Simulation summary

Within vdW-DF-cx, rocksalt SnS (at the lattice parameters of SnSe) is found to have a vL (polycrystal) of 3.909 km s⁻¹, a transverse elastic wave velocity in the polycrystal of 2.365 km s⁻¹ and an elastic-constant Debye temperature TD of 257.9 K. When unstrained SnS (Pnma) is measured, the longitudinal speed of sound is 3715 m/s (ultrasonic pulse echo) and the transverse speed of sound is 1701 m/s (ultrasonic pulse echo). When unstrained SnS (phase not stated) is measured, the Debye temperature is 270 K (80 K).

Within DFT-LDA, rock-salt GeS (Fm-3m) is found to have a vL (polycrystal) of 5.697 km s⁻¹, a transverse elastic wave velocity in the polycrystal of 3.480 km s⁻¹ and an elastic-constant Debye temperature TD of 432.2 K.

Within MACE-MPA-0 (machine-learned potential), L12 Pt3Fe (remark: not the ground state) is found to have a vL (polycrystal) of 4.623 km s⁻¹, a transverse elastic wave velocity in the polycrystal of 2.365 km s⁻¹ and an elastic-constant Debye temperature TD of 320.2 K.

rocksalt LaP was studied in PET-OMAD-S (machine-learned potential), where its vL (polycrystal) equals 4.247 km s⁻¹, its transverse elastic wave velocity in the polycrystal equals 1.961 km s⁻¹ and its elastic-constant Debye temperature TD equals 219.4 K.